Computed values

Crystal & Method & Remark & Result \\
\hline
film of cubic TaN(100) on AlF3(01-12) & r²SCAN+rVV10 & this method failed a lab check: work of separation & work of separation 0.832 J/m² \\
film of NdMg2(110) on Cu(111), coincidence cell 3 & r²SCAN+rVV10 & - & work of separation 2.46 J/m²; shortest interfacial contact distance 2.57 Å; contact potential difference (CPD) -1.71 eV \\
film of InP(110) on GaAs(110) & r²SCAN+rVV10 & - & work of separation 1.74 J/m²; shortest interfacial contact distance 2.35 Å; interface dipole potential -0.0527 eV \\
film of BP(110) on As2Te3(201) & r²SCAN+rVV10 & - & work of separation 0.342 J/m²; shortest interfacial contact distance 2.33 Å; interface dipole potential 0.617 eV \\
film of TiAl(110) on VN(100) & r²SCAN+rVV10 & - & work of separation 3.28 J/m²; shortest interfacial contact distance 1.98 Å; contact potential difference (CPD) 0.265 eV \\
P3121 IrGe4(0001) on Pnma TiSi(001) & r²SCAN+rVV10 & - & work of separation 2.80 J/m²; shortest interfacial contact distance 2.42 Å; contact potential difference (CPD) 0.622 eV \\
film of Ac(111) on Pt2Ge(10-10) & r²SCAN+rVV10 & - & work of separation 3.56 J/m²; shortest interfacial contact distance 2.89 Å; contact potential difference (CPD) -1.92 eV \\
film of As2Te3(100) on SnSe2(0001) & r²SCAN+rVV10 & - & work of separation 0.219 J/m²; shortest interfacial contact distance 3.45 Å; interface dipole potential -0.977 eV \\
film of Cu(111) on InSe(0001) [P-6m2] & r²SCAN+rVV10 & this method failed a lab check: work of separation & work of separation 0.799 J/m² \\
P-6m2 LiPd(0001) on P3121 GaPO4(0001), fit 2 & r²SCAN+rVV10 & this method failed a lab check: work of separation & work of separation 4.27 J/m² \\
film of NaBr(100) on Na3OCl(100) & r²SCAN+rVV10 & - & work of separation 0.366 J/m²; shortest interfacial contact distance 2.31 Å; interface dipole potential 0.752 eV \\
P63/mmc LiO(10-10) on F-43m AlAs(110) & r²SCAN+rVV10 & - & work of separation 0.199 J/m²; shortest interfacial contact distance 2.73 Å; interface dipole potential -0.846 eV \\
film of Tl(10-10) on Ta(110), coincidence cell 4 & r²SCAN+rVV10 & - & work of separation 2.22 J/m²; shortest interfacial contact distance 3.00 Å; contact potential difference (CPD) -1.34 eV \\
film of Co2FeAl(111) on Sm2O2S(0001) & r²SCAN+rVV10 & this method failed a lab check: work of separation & work of separation 2.49 J/m² \\
film of SrGa4(101) on Ta2AlC(0001) & r²SCAN+rVV10 & - & work of separation 3.56 J/m²; shortest interfacial contact distance 2.59 Å; contact potential difference (CPD) -0.852 eV \\
film of KMgF3(100) on WS2(0001) & r²SCAN+rVV10 & - & work of separation 0.355 J/m²; shortest interfacial contact distance 2.87 Å; interface dipole potential 0.0568 eV \\
film of ScGe2(021) on AgGaS2(101) & r²SCAN+rVV10 & this method failed a lab check: work of separation & work of separation 1.21 J/m² \\
film of rhombohedral InSe(0001) on Na2S(111) & r²SCAN+rVV10 & - & work of separation 0.219 J/m²; shortest interfacial contact distance 3.14 Å; interface dipole potential 0.428 eV \\
film of PrOI(001) on FeAs2(101) & r²SCAN+rVV10 & - & work of separation 0.306 J/m²; shortest interfacial contact distance 2.74 Å; interface dipole potential -0.641 eV \\
film of Sb(0001) on Ti3AlC2(0001) & r²SCAN+rVV10 & - & work of separation 2.17 J/m²; shortest interfacial contact distance 2.65 Å; contact potential difference (CPD) -0.782 eV \\
film of HfC(100) on Ru(0001), coincidence cell 2 & r²SCAN+rVV10 & - & work of separation 3.49 J/m²; shortest interfacial contact distance 2.07 Å; contact potential difference (CPD) -0.845 eV \\
film of Fe3Al(100) on BaWO4(001) & r²SCAN+rVV10 & this method failed a lab check: work of separation & work of separation 0.919 J/m² \\
film of KLaO2(10-14) on cubic ZrO2(110), coincidence cell 2 & r²SCAN+rVV10 & - & work of separation 1.77 J/m²; shortest interfacial contact distance 2.14 Å; interface dipole potential -2.27 eV \\
film of RhTe(10-10) on Cu(111), coincidence cell 2 & r²SCAN+rVV10 & - & work of separation 1.45 J/m²; shortest interfacial contact distance 2.40 Å; contact potential difference (CPD) -0.132 eV \\
film of TlAgTe(100) on MgSc2S4(100) & r²SCAN+rVV10 & - & work of separation 0.810 J/m²; shortest interfacial contact distance 2.59 Å; interface dipole potential -1.61 eV \\
R-3m RbLaO2(10-14) on P4/nmm LaOF(100), fit 2 & r²SCAN+rVV10 & - & work of separation 1.11 J/m²; shortest interfacial contact distance 2.37 Å; interface dipole potential -0.771 eV \\
film of Mo2N(001) on Hf(10-11) & r²SCAN+rVV10 & - & work of separation 4.48 J/m²; shortest interfacial contact distance 2.13 Å; contact potential difference (CPD) -0.424 eV \\
film of CdCN2(01-12) on YNiSb(110) & r²SCAN+rVV10 & - & work of separation 1.31 J/m²; shortest interfacial contact distance 2.11 Å; interface dipole potential -0.177 eV \\
Fm-3m TaC(100) on Fm-3m HfC(100), fit 2 & r²SCAN+rVV10 & - & work of separation 1.84 J/m²; shortest interfacial contact distance 1.42 Å; contact potential difference (CPD) -0.216 eV \\
film of Ba2PbO4(001) on NbRuSb(100) & r²SCAN+rVV10 & - & work of separation 2.57 J/m²; shortest interfacial contact distance 1.91 Å; interface dipole potential -1.79 eV \\
film of ZrTe3(001) on Co2MnAl(110) & r²SCAN+rVV10 & - & work of separation 1.68 J/m²; shortest interfacial contact distance 2.46 Å; contact potential difference (CPD) -0.00608 eV \\
film of AgScO2(01-12) on TaON(11-1) & r²SCAN+rVV10 & - & work of separation 1.63 J/m²; shortest interfacial contact distance 2.11 Å; interface dipole potential -1.33 eV \\